Computed values

At the r²SCAN level, Co1 H6 Na1 Th1 (space group F4̄3m) shows a formation energy relative to the convex hull of 0.0 meV/atom, a cohesive energy of the solid of 3.28 eV/atom, a calculated density of 6.26 g/cm³ and a formation enthalpy with spin-orbit coupling of -0.417 eV/atom.
According to r²SCAN, La2RuGe2 (space group C2/m) has a Ru–Ge nearest-neighbor distance of 2.46 angstrom and a La–Ge nearest-neighbor distance of 3.04 angstrom.
According to r²SCAN, Cu1 Zn5 (space group Pmma) has an atomic volume of 13 Å³/atom.
According to r²SCAN, Ag2 In1 Zr1 (space group P4mm) has a silver 4d occupation number per atom of 9.8, a barycentre of the filled part of the Ag 4d band referenced to the Fermi energy of -5.02 eV, a zirconium 4d occupation number per atom of 3.1, a barycentre of the filled part of the Zr 4d band referenced to the Fermi energy of -1.58 eV, an indium 5s occupation number per atom of 1.1 and a barycentre of the filled part of the In 5s band referenced to the Fermi energy of -6.17 eV.
According to HSE, In1 P5 (space group Pmc2₁) has a calculated minimum vertical gap between the valence and conduction bands of 1.20 eV and a calculated SOC-corrected band gap of 0.89 eV.
According to r2SCAN+rVV10, Pu2 S6 Tl3 Zr1 (space group C2/m) has a plasma frequency of 0.67 eV, a Fermi-surface rms average of vF of 1.03 ×10⁵ m/s, a ρλ of 127 ×10⁻¹⁶ Ω m², a min. plasma freq. of 0.26 eV, a maximum plasma frequency of 0.98 eV and a ρλ along the most favorable axis of 64.1 ×10⁻¹⁶ Ω m².
At the r2SCAN+rVV10 level, Cs2 K1 Te4 U1 (space group P2/m) shows a modulus of the U atomic spin moment with SO coupling of 1.55 Bohr magnetons.
At the r²SCAN level, In1 Pt1 Zr1 (space group P6̄2c) shows a Pt–In nearest-neighbor distance of 2.71 angstrom and a Zr–Pt nearest-neighbor distance of 2.86 angstrom.
According to r²SCAN, Hf1 Sn4 V6 (space group R3̄m) has a tin 5p occupation number per atom of 3.1 and a barycentre of the filled part of the Sn 5p band referenced to the Fermi energy of -3.45 eV.
According to HSE, Li1 Na1 O3 Ru1 (space group C2/m) has a calculated band gap Eg of 2.2 eV.
According to r²SCAN, Al1 Fe1 Y4 (space group C2/m) has a dNN(Fe–Fe) of 2.18 angstrom, an Y–Fe nearest-neighbor distance of 2.84 angstrom and an Y–Al nearest-neighbor distance of 3.12 angstrom.
According to r2SCAN+U shifted to the HSE06 gap, Cr1 La1 O6 Sb1 (space group Cc) has a 589 nm refractive index for polarization 28° off the c-axis of 2.03, a refractive index along the b axis at 589 nm of 2.09 and an index of refraction at 589 nm along a principal axis tilted 28° from a of 2.14.
At the HSE level, K3BeF5 (space group I4/mcm) shows a calculated minimum vertical gap between the valence and conduction bands of 8.64 eV and a calculated SOC-corrected band gap of 8.62 eV.
At the r2SCAN+rVV10 level, C₂₈H₂₄Cl₂CuN₁₆O₈ (space group P1̄) shows a copper 3d occupation number per atom of 9.3, a centre of gravity of the occupied Cu 3d states with respect to the top of the valence band of -2.05 eV, a carbon 2p occupation number per atom of 2.8, a centre of gravity of the occupied C 2p states with respect to the top of the valence band of -5.12 eV, an oxygen 2p occupation number per atom of 4.7 and a centre of gravity of the occupied O 2p states with respect to the top of the valence band of -3.33 eV.
According to r²SCAN, Ag1 Ca2 Sr3 (space group P1̄) has an atomic volume of 43 Å³/atom.
According to r²SCAN, Ag3 Ga4 Sr2 Zn1 (space group P4̄m2) has a CIE 1976 lightness of 86, an a* coordinate in CIELAB color space of -1, a yellowness (b*) of 5 and a chroma (C*ab) of 5.